Simulation summary

With PBE, we obtain for the Nb(Ta) defect (6-fold site) in Ti3Ta3Al2C4 in P-3m1, #164 (1-in-12 replacement) a density of states within about 0.4 eV of the Fermi energy of 0.306 states/eV per atom.

Calculations on the Sn(Si) defect in C54-TiSi2 (doped with 6.25% tin and biaxially strained by -3% in the (010) plane) with r2SCAN yield a density of states within about 0.4 eV of the Fermi energy of 0.322 states/eV per atom.

Calculations on Hf4CN3 in Cmmm with r2SCAN yield a density of states within about 0.4 eV of the Fermi energy of 0.258 states/eV per atom.

Calculations on the Cu(Pt) defect in Pt (1-in-27 replacement) with PBE yield a density of states within about 0.4 eV of the Fermi energy of 1.461 states/eV per atom.

With AM05, we obtain for the Mo(W) defect in TiWAl6 in P4/mmm, #123 (1-in-4 replacement) a density of states within about 0.4 eV of the Fermi energy of 0.366 states/eV per atom.

With MS2, we obtain for GaBPAs in R3m, #160 a density of states within about 0.4 eV of the Fermi energy of 0.035 states/eV per atom.

Calculations on ordered LiMg0.5Hg0.5 in P4/mmm, #123 with PBEsol yield a density of states within about 0.4 eV of the Fermi energy of 0.369 states/eV per atom.

With PBEsol, we obtain for CoNi3Si8 in Pmmm, #47 a density of states within about 0.4 eV of the Fermi energy of 0.191 states/eV per atom.

Calculations on the Mo(V) defect in TaVC in P-3m1, #164 (1-in-8 replacement) with r2SCAN yield a density of states within about 0.4 eV of the Fermi energy of 0.398 states/eV per atom.

With PBEsol, we obtain for Ag6InSn in P4/mmm (remark: doubtful) a density of states within about 0.4 eV of the Fermi energy of 0.316 states/eV per atom.

With PBE, we obtain for LaSnPb2 in P4/mmm, #123 a density of states within about 0.4 eV of the Fermi energy of 0.622 states/eV per atom, a highest phonon frequency at q = 0 for the cell used in the calculation of 119.3 cm-1, a Drude plasma energy ħω_p averaged over directions of 6.272 eV, a basal-plane Drude plasma energy ħω_p of 6.242 eV, a c-axis Drude plasma frequency of 6.331 eV and a ρ0λ averaged over transport directions of 10.85 10⁻¹⁶ Ω m².

Calculations on TaMoN2 in P-3m1, #164 with PBEsol yield a density of states within about 0.4 eV of the Fermi energy of 0.420 states/eV per atom.

With PBE, we obtain for Co substituting for Pt in orthorhombic PtSi in Pnma (1 in 16) a density of states within about 0.4 eV of the Fermi energy of 0.269 states/eV per atom.

Calculations on the Sn(Ge)× defect in GeSiCSn in P3m1, #156 (supercell size: 36 atoms) with PBEsol yield a density of states within about 0.4 eV of the Fermi energy of 0.118 states/eV per atom.

Calculations on Ga substituting for C in Ge5C in I-4m2 (1 in 5) with PBEsol yield a density of states within about 0.4 eV of the Fermi energy of 0.149 states/eV per atom.

Experiment gives Mn0.50Zn0.50 (alloy, β1, CsCl type, Pm-3m) an ordered moment of 3.4 μB (for Mn, canted, total Mn moment, neutron diffraction). With optB86b-vdW, we obtain for CsCl-type MnZn a density of states within about 0.4 eV of the Fermi energy of 0.657 states/eV per atom and a largest on-site spin moment of 3.288 Bohr magnetons.

Calculations on NiCu3 in Cmmm with PW91 yield a density of states within about 0.4 eV of the Fermi energy of 0.547 states/eV per atom.

With PBE, we obtain for Zr5Al2C3 in C2/m, #12 a density of states within about 0.4 eV of the Fermi energy of 0.340 states/eV per atom.

Calculations on BaPd2BiAs in P4mm, #99 with rVV10 yield a density of states within about 0.4 eV of the Fermi energy of 0.600 states/eV per atom.

Calculations on the In(Sn) defect (site 1 of 2) in ordered SnSi1.5Ge1.5C in P1, #1 (1-in-6 replacement) with r2SCAN yield a density of states within about 0.4 eV of the Fermi energy of 0.087 states/eV per atom.

With TPSS, we obtain for W a density of states within about 0.4 eV of the Fermi energy of 0.464 states/eV per atom.

Calculations on As substituting for S (next to 3 V) in MoVS4 in P-6m2 (1 in 16) with PBE+D3(BJ) yield a density of states within about 0.4 eV of the Fermi energy of 0.376 states/eV per atom, a spin polarization ratio near the Fermi energy of -6.48 %, a total spin magnetic moment of the cell of 2.876 Bohr magnetons and a largest on-site spin moment of 0.651 Bohr magnetons.

Calculations on a neutral Te vacancy (site 5 of 6) in InSb3Te6 in Cm (30-atom cell) with r²SCAN+D3(BJ) yield a density of states within about 0.4 eV of the Fermi energy of 0.228 states/eV per atom.

With PBEsol, we obtain for Rh3Co2Ru7 in P-62m a density of states within about 0.4 eV of the Fermi energy of 1.098 states/eV per atom, a spin polarization ratio near the Fermi energy of 1.69 %, a largest on-site spin moment of 0.512 Bohr magnetons and a formation energy referenced to the P-6m2 phases of RhCo3 and RhRu3 of 48.58 meV atom⁻¹.